Calculated properties

With PBEsol+U, we obtain for S incorporated on the Cl sublattice (S_{Cl}) (site 3 of 3) in a sheet of VNICl₃ (doped with 16.7% sulfur) (remark: doubtful) a net magnetic moment of the simulation cell (spin only) of 0.494 μB and a highest spin moment of any atom of 0.122 μB.

Calculations on a (010)-oriented brookite TiO₂ surface in Pbca (9.2 Å thick) with DFT-HSE06 yield an EA of 4.92 eV. Experiment gives TiO2 (phase not stated) an electron affinity of 4 eV.

With DFT-HSE06, we obtain for the (11-20) surface of Cd2Zn2Se3Te in R3m (10.5 Å film) a computed energy gap of 2.10 eV.

Calculations on triclinic Mg₄ZrTi₃O₁₂ in P1̄ with optPBE-vdW (remark: doubtful: it includes the strain energy of another functional's geometry) yield a ΔE_mix vs. Pnma MgTiO₃ and Pnma MgZrO₃ of 9.290 meV per atom.

Calculations on a neutral Mo vacancy (next to 8 Mo) in TiNb2Mo3 in Cmm2 (24-atom cell, from the pure elements) with DFT-PBEsol yield a formation enthalpy of 3.70 eV.

Calculations on a neutral La-site vacancy (V_{La}) (next to 1 Sb, 3 Se and 2 Sn) in monoclinic La₄SnSbSe₂ in P2/m (vs. pure elements, 32 atoms/cell) with DFT-PBEsol yield a formation enthalpy of 3.88 eV.

With DFT-r2SCAN, we obtain for the (100) surface of Rb2MgCl2I2 in I4/mmm (10.2 Å film) an E_surf of 0.21 J m-2.

Calculations on triclinic Co₂Pt₂Ni₃ in P1̄ with DFT-r2SCAN yield an electronic DOS in a window of about ±0.4 eV centered on the Fermi energy of 0.891 states/eV per atom, a spin polarization near the Fermi level of -68.53 % and a highest spin moment of any atom of 2.091 μB.

With DFT-r2SCAN, we obtain for Ta incorporated on the Ag sublattice (Ta_{Ag}) in stannite Ag₂ZnSnS₄ (1 in every 10 substituted) an a of 5.611 Å, a c of 11.91 Å, an average nearest-neighbor distance at the 4-coordinate dopant site of 2.295 Å and a change in average atomic volume of 2.183 %.

Calculations on a (110)-oriented monoclinic NiVO₄ surface in C2/c (9.0 Å thick) with PBEsol+DMFT yield a highest long-lived on-site d-electron moment in the paramagnetic (PM) phase of 1.047 μB and a largest instantaneous d-shell magnetic moment of 1.454 μB.

With PBEsol+DMFT, we obtain for hexagonal La₃NiAlS₇ in P6₃ (remark: not the ground state) a highest long-lived on-site d-electron moment in the paramagnetic (PM) phase of 1.759 μB and a largest instantaneous d-shell magnetic moment of 1.839 μB.

Calculations on a neutral La vacancy (next to 2 Ir) in La5IrGa2 in Pbam (32-atom cell) with DFT-HSE06 yield an electronic DOS in a window of about ±0.4 eV centered on the Fermi energy of 0.754 states/eV per atom.

With DFT-HSE06, we obtain for the (001) surface of TiTaSn in I4/mmm (21.9 Å film) a computed energy gap of 0.00 eV.

Calculations on a (100)-oriented tetragonal Zr₂Ge surface in I4/mmm (7.8 Å thick) with DFT-r2SCAN yield an E_surf of 1.90 J m-2.

Calculations on a (100)-oriented tetragonal In₂AlPAs₂ surface in I4̄m2 (6.2 Å thick) with DFT-HSE06 yield an EA of 4.50 eV.

With optB88-vdW, we obtain for a (110)-oriented tetragonal MgZrPd₂ surface in P4/mmm (4.5 Å thick) a computed energy gap of 0.00 eV.

With DFT-PBEsol, we obtain for a (100)-oriented orthorhombic Pd₅Sn surface in Cmmm (8.0 Å thick) an electronic DOS in a window of about ±0.2 eV centered on the Fermi energy of 0.826 states/eV per atom.

Calculations on orthorhombic Ag₅Au₃Al₆ in Amm2 with DFT-PBEsol yield a mean separation ⟨d⟩ between silver and its 10 closest neighbors of 2.792 Å.

Calculations on Ga incorporated on the Sb sublattice (Ga_{Sb}) in trigonal SrAgCu₂Sb₂ in P3̄m1 (1 in every 8 substituted) with vdW-DF2 (remark: doubtful: it includes the strain energy of another functional's geometry) yield a substitution energy E_sub of 0.26 eV.

Calculations on Nb substituting for Ti in HfTiB4 in I-4m2 (1 in 9) with DFT-HSE06 (remark: doubtful: it includes the strain energy of another functional's geometry) yield a substitution energy E_sub of 0.44 eV.

Calculations on a (110)-oriented cubic NbMnIrAl surface in F4̄3m (6.4 Å thick) with DFT-HSE06 (remark: doubtful) yield a work function φ of 4.76 eV.

With DFT-r2SCAN, we obtain for tetragonal YZrBi in P4/nmm an atomic volume of 26.7 Å³ per atom.

Calculations on a (101̄0)-oriented trigonal TlNO₂ surface in P3₁21 (15.9 Å thick) with HSE12s (remark: doubtful: the cells may differ in a second way, such as a distortion that only some of them made, so their differences needn't come from the stated change) yield a valence band maximum below the vacuum level of 6.25 eV.

Calculations on Ni incorporated on the Ir sublattice (Ni_{Ir}) (site 3 of 4) in monoclinic V₂IrCoGe₂ in Pm (1 in every 8 substituted) with r2SCAN+rVV10 yield a substitution energy E_sub of 0.86 eV.